compound & symmetry & case & theory & c-axis resistivity scaling figure of merit (ρ_0λ) [10⁻¹⁶ Ω m²] \\
\hline
HfMo4Ta & P-3m1 & same cell size and shape as TaNbMo4 & DFT (r2SCAN) & 7.090 \\